Calculated properties

Crystal & System & Functional & Remark & Thermochemical threshold at 0 K [eV] \\
\hline
dissociative attachment of a free electron to SbHBr$_{2}$ (gas phase, products SbBr$_{2}$⁻ and H) & - & PBE0-D3(BJ)//ωB97X-D3(BJ) & not checked against measurements; a ground state's spin is unsure & 0.49 \\
the gas-phase dissociative electron attachment e⁻ + SnCl2I2 → SnCl2I⁻ + I & - & r²SCAN-D4//ωB97X-D3(BJ) & not checked against measurements & -1.63 \\
the gas-phase dissociative ionization e⁻ + RhI(CO)3 → Rh(CO)3⁺ + I + 2 e⁻ & - & r²SCAN-D4//ωB97X-D3(BJ) & not checked against measurements & 10.42 \\
dissociative attachment of a free electron to CF$_{3}$OCF$_{3}$ (gas phase, products CF$_{3}$OCF$_{2}$⁻ and F) & parent molecule: bis(trifluoromethyl) ether & CCSD(T)//ωB97X-D3(BJ) & not checked against measurements & 3.14 \\
gas-phase dissociative ionization e⁻ + HfMe(NMe2) → Hf(NMe2) + CH3⁺ + 2 e⁻ & - & PBE0-D3(BJ)//ωB97X-D3(BJ) & not checked against measurements; the spin-orbit correction may lower a closed shell slightly too much & 12.96 \\
dissociative attachment of a free electron to GeCl$_{2}$Br$_{2}$ (gas phase, products GeCl$_{2}$Br⁻ and Br) & - & B2GP-PLYP-D3(BJ)//ωB97X-D3(BJ) & not checked against measurements & -0.66 \\
process NbCl$_{5}$(g) + e⁻ → NbCl$_{4}$(g) + Cl⁺(g) + 2e⁻ & - & PBE0-D3(BJ)//ωB97X-D3(BJ) & not checked against measurements & 15.86 \\
the gas-phase dissociative electron attachment e⁻ + SeMe(SMe) → Se(SMe)⁻ + CH3 & - & B2GP-PLYP-D3(BJ)//ωB97X-D3(BJ) & not checked against measurements & 0.44 \\
electron-impact ion-pair formation from gas-phase BFCl giving BF⁺ and Cl⁻ & - & r²SCAN-D4//ωB97X-D3(BJ) & not checked against measurements & 10.42 \\
gas-phase dissociative attachment (e + CoO(OH)$_{2}$ → OH⁻ + CoO(OH)) & - & r²SCAN-D4//ωB97X-D3(BJ) & not checked against measurements; the double hybrid and the other functionals disagree & 1.21 \\
gas-phase dissociative electron attachment e⁻ + InH(OiPr) → In(OiPr)⁻ + H & - & r²SCAN-D4//ωB97X-D3(BJ) & not checked against measurements & 0.69 \\
electron-impact ion-pair formation from gas-phase TaF$_{3}$Cl giving TaF$_{3}$⁺ and Cl⁻ & - & r²SCAN-D4//ωB97X-D3(BJ) & not checked against measurements & 8.84 \\
gas-phase dissociative ionization e⁻ + LaMeCl2 → LaCl2⁺ + CH3 + 2 e⁻ & - & PBE0-D3(BJ)//ωB97X-D3(BJ) & not checked against measurements & 8.64 \\
the gas-phase ion-pair formation e⁻ + SiCl2I2 → SiCl2I⁺ + I⁻ + e⁻ & - & PBE0-D3(BJ)//ωB97X-D3(BJ) & not checked against measurements & 7.67 \\
process RuH$_{2}$Cl(g) + e⁻ → RuHCl(g) + H⁺(g) + 2e⁻ & - & CCSD(T)//ωB97X-D3(BJ) & not checked against measurements; a species has a lower, rearranged form; a ground state's spin is unsure & 16.09 \\
gas-phase dissociative ionization e⁻ + GeMeCl2 → GeMeCl + Cl⁺ + 2 e⁻ & - & B2GP-PLYP-D3(BJ)//ωB97X-D3(BJ) & not checked against measurements & 15.50 \\
the gas-phase dissociative ionization e⁻ + SnFCl → SnCl⁺ + F + 2 e⁻ & - & r²SCAN-D4//ωB97X-D3(BJ) & not checked against measurements & 12.36 \\
dissociative attachment of a free electron to HfHF$_{3}$ (gas phase, products HfHF$_{2}$⁻ and F) & - & B2GP-PLYP-D3(BJ)//ωB97X-D3(BJ) & not checked against measurements & 6.25 \\
gas-phase electron–SbOF$_{2}$ collision process yielding the SbF$_{2}$⁺ fragment ion, a neutral O atom and 2 free electrons & - & ωB97M-V//ωB97X-D3(BJ) & not checked against measurements & 11.81 \\
gas-phase dissociative electron attachment e⁻ + MgMe(NH2) → Mg(NH2)⁻ + CH3 & - & PBE0-D3(BJ)//ωB97X-D3(BJ) & not checked against measurements & 1.60 \\
ionizing electron–FeI(CO)$_{3}$ collision in the gas phase that yields the FeI(CO)$_{2}$ cation, a neutral CO fragment and 2 free electrons & - & ωB97M-V//ωB97X-D3(BJ) & not checked against measurements; far from the other functionals; a ground state's spin is unsure & 8.33 \\
electron-impact ion-pair formation from gas-phase OsOCl$_{4}$ giving OsCl$_{4}$⁺ and O⁻ & - & B2GP-PLYP-D3(BJ)//ωB97X-D3(BJ) & not checked against measurements & 12.51 \\
process NbF$_{5}$(AsH$_{3}$)(g) + e⁻ → NbF$_{4}$(AsH$_{3}$)(g) + F⁺(g) + 2e⁻ & - & PBE0-D3(BJ)//ωB97X-D3(BJ) & not checked against measurements & 22.62 \\
dissociative attachment of a free electron to As$_{2}$H$_{4}$ (gas phase, products AsH$_{2}$AsH⁻ and H) & parent molecule: diarsane & r²SCAN-D4//ωB97X-D3(BJ) & not checked against measurements & 1.51 \\